DFT results

| Compound | Symmetry | Method | Result |
|---|---|---|---|
| YAmV2O8 | I-4m2 | r²SCAN shifted to the HSE06 gap | refractive index n (λ → ∞) 2.02; electronic part of the relative permittivity (εel) 4.09; RI at 589 nm 2.08; birefringence in the long-wavelength limit 0.153; Δn(589 nm) 0.168; Vd 24 |
| YMg3Ru | P21/m, no. 11 | r2SCAN | worst-axis resistivity scaling figure of merit ρ0 × λ 23.9 ×10⁻¹⁶ Ω m² |
| Ba2BeP2 | Ibam, no. 72 | r²SCAN+rVV10 | mean atomic volume 26.4 Å3/atom |
| disilicon hexabromide | C2/m, no. 12 | HSE06 | calculated bandgap 5.13 eV |
| boron thiophosphate | I222, no. 23 | r²SCAN+rVV10 shifted to the HSE06 gap | a-axis refractive index at 589 nm 2.48; real part of the refractive index for E ∥ b at 589 nm 2.12; RI at 589 nm (along c) 2.11 |
| SrIn3 | Cmcm, no. 63 | r2SCAN | dNN(In–In) 3.11 Å; shortest Sr–In distance 3.45 Å |
| BaSnSe2F | P4/nmm, no. 129 | r²SCAN+rVV10 | mean Bader atomic volume of barium 24.0 Å³; mean Bader atomic volume of tin 21.5 Å³; mean Bader atomic volume of selenium 32.9 Å³; mean Bader atomic volume of fluorine 14.3 Å³ |
| Ca3Sm2PuN6 | C2/m | r2SCAN | effective mass of electrons 6.40 m_0 |
| SrFe(CO3)2 | P-1, no. 2 | r²SCAN+U | stiffness matrix element C11 181 GPa; stiffness matrix element C12 78.5 GPa; stiffness matrix element C13 67.2 GPa; stiffness matrix element C22 162 GPa; stiffness matrix element C23 65.6 GPa; stiffness matrix element C33 92.9 GPa |
| Ba2Ag5Ga5 | Amm2 | r2SCAN | shortest Ag–Ga distance 2.63 Å; shortest Ba–Ag distance 3.43 Å |
| AlSiP3 | Pnma | HSE06 | calculated min. direct gap 1.90 eV; calculated electronic band gap Eg with SOC included 0.87 eV |
| Sr6Au5 | Immm, no. 71 | r2SCAN | mean Bader charge on strontium atoms 1.31 e; mean Bader charge on gold atoms -1.57 e |
| La2NiN3 | Immm, no. 71 | r2SCAN | L* value 63; CIELAB a* -5; yellowness (b*) 5; CIELAB chroma C* 7 |
| C20H22N2O10 | P-1, no. 2 | r²SCAN+rVV10 | G 7.7 GPa; E 20.1 GPa; ν 0.31; density 1.63 g/cm^3; K 13.8 GPa; A^U 5.4 |
| Ba3(VO)2(PO4)4 | P-1 | r²SCAN shifted to the HSE06 gap | refractive index n (λ → ∞) 1.86; electronic part of the relative permittivity (εel) 3.44; RI at 589 nm 1.92; birefringence in the long-wavelength limit 0.057; Δn(589 nm) 0.091; Vd 16 |
| Pt3Se4 | R-3m, no. 166 | r²SCAN+rVV10 | worst-axis resistivity scaling figure of merit ρ0 × λ 47.4 ×10⁻¹⁶ Ω m² |
| Na2CrSb2S6 | C2/m, no. 12 | r2SCAN | N(EF) including spin-orbit coupling 0.31 per eV per atom |
| MgPt5Ga | P4/mmm, no. 123 | r2SCAN | DOS at EF 0.81 per eV per atom |
| RhCuSi | P4/nmm | r2SCAN | mean Bader atomic volume of rhodium 16.2 Å³; mean Bader atomic volume of copper 10.7 Å³; mean Bader atomic volume of silicon 10.8 Å³ |
| CaLaMg2 | P4/mmm, no. 123 | r2SCAN | shortest Ca–Mg distance 3.45 Å; shortest La–Mg distance 3.45 Å |
| CsPdF3 | Pm-3m, no. 221 | r2SCAN | mean local plus induced spin moment per Pd atom 1.9 μ_B |
| ScCoPdGa | F-43m, no. 216 | r2SCAN | shortest Co–Ga distance 2.68 Å; shortest Sc–Co distance 2.68 Å; shortest Sc–Pd distance 2.68 Å |
| LaAg2 | P6/mmm | r2SCAN | worst-axis resistivity scaling figure of merit ρ0 × λ 17.7 ×10⁻¹⁶ Ω m² |
| Li2WSiN4 | I-4, no. 82 | r2SCAN | electron effective mass in the ab plane 1.1 m_0; electron effective mass along [001] 0.73 m_0 |